Within HISS, a (11-20) slab of Rb4KH5 (space group R-3m) (4.1 Å thin film) is found to have a theoretical VBM–CBM gap of 3.53 eV.

The (100) surface of K2CdGeO4 (space group I-4) (8.8 Å film) was studied in r2SCAN+D3(BJ)-ATM, where its E_vac − E_CBM equals 3.29 eV.

Within r2SCAN+D4, a (110) slab of fluorite PaO2 (9.5 Å thin film) is found to have a WF of 2.14 eV.

Calcium-site scandium (site 1 of 2) in Ca3MnN4 (space group Pmn2_1) (1 out of 12) was studied in PBEsol+DMFT, where its largest screened d-shell local moment in the paramagnetic phase equals 1.706 μB and its highest instantaneous on-site magnetic moment of the d electrons equals 2.301 μB.

Within r²SCAN, GeSi7 (space group R3m) is found to have a lattice parameter a of 3.868 Å and a unit cell dimension c of 75.73 Å.

Within PBEsol, a neutral Sc vacancy (site 2 of 2) in Sc2Ru4GaAl (space group P4/mmm) (32-atom cell, from the pure elements) is found to have an E_form of 2.42 eV.

Within r2SCAN+SOC, antimony-site indium in Ca2Pd3Sb (space group P6_3/mmc) (1 out of 6) (remark: doubtful: it includes the strain energy of another functional's geometry) is found to have a substitution energy of 0.56 eV.

Gallium-site aluminum in Pt2AgGa (space group P4/mmm) (1 out of 8) was studied in r²SCAN, where its DOS within ~0.4 eV of EF equals 0.243 states/eV per atom.

Neutral antisite copper on the ruthenium sublattice in RuCuAl4 (space group P4/mmm) (pure-element reservoirs, 24-atom supercell) was studied in PBEsol, where its E_form equals 0.13 eV.

Within PBEsol, a neutral native tin interstitial in CaIrSn3 (space group I4mm) (pure-element reservoirs, 25-atom supercell) is found to have an E_form of 0.79 eV.

Within AM05, Br substituting for Cl (6-fold site) in Li6FeCl8 (space group Fm-3m) (12.5% Br) (remark: doubtful: the average over energy may be far from the value at the Fermi level itself, and can even change the other way) is found to have a DOS within ~0.4 eV of EF of 0.280 states/eV per atom.

Within r2SCAN+SOC, Cu6SnO8 (space group Fm-3m) is found to have a DOS within ~0.4 eV of EF of 0.431 states/eV per atom.

Neutral antisite molybdenum on the vanadium sublattice in VMo2 (space group Cmcm) (Mo-rich limit, 36-atom supercell) was studied in r²SCAN, where its E_form equals -0.13 eV.

Within MS0, Pb substituting for Ag in AgTl2AsSe4 (space group P1) (1 in 4) (remark: doubtful: it includes the strain energy of another functional's geometry) is found to have a substitution energy of 0.25 eV.

Within PET-OMat-S+D3(BJ) (machine-learned potential), Na3FeSiCO7 (space group P21/m) (remark: not the ground state) is found to have an average volume per atom of 11.7 Å³ per atom.

A (010) slab of La3GaSi (space group P2_1/m) (9.7 Å thin film) was studied in optB88-vdW, where its WF equals 3.36 eV.

Neutral antisite magnesium on the nickel sublattice in MgNi2In (space group P4/mmm) (pure-element reservoirs, 32-atom supercell) was studied in r²SCAN, where its E_form equals 0.63 eV.

Within HSEsol, YScN2 (space group Pmmm) is found to have a theoretical widest gap in the density of states around EF of 0.908 eV and a theoretical E_LUMO − E_HOMO of 0.908 eV.

CaMnCl6 (space group C2) was studied in PBEsol+DMFT, where its largest screened d-shell local moment in the paramagnetic phase equals 3.229 μB and its highest instantaneous on-site magnetic moment of the d electrons equals 3.441 μB.

Within HSE06, a neutral vacancy on the oxygen sublattice (4-fold site) in ZnSiO3 (space group Pnma) (40-atom host supercell) is found to have a theoretical widest gap in the density of states around EF of 3.639 eV and a theoretical E_LUMO − E_HOMO of 3.639 eV.

SbTeBr (space group P3m1) was studied in rVV10, where its bulk modulus B equals 27 GPa.

Within PBEsol, CaH4O2BrCl (space group Cm) is found to have an avg. distance from Br to its 2 NNs of 2.235 Å and an avg. distance from Cl to its 2 NNs of 2.191 Å.

Within vdW-DF2, a (100) slab of LaZnNiGe2 (space group I-4m2) (4.1 Å thin film) is found to have a DOS within ~0.2 eV of EF of 0.453 states/eV per atom.

V10CuAu (space group C2/m) was studied in vdW-DF2, where its DOS within ~0.4 eV of EF equals 1.226 states/eV per atom and its formation energy referenced to the Cmmm phases of V5Au and V5Cu equals -0.621 meV/atom.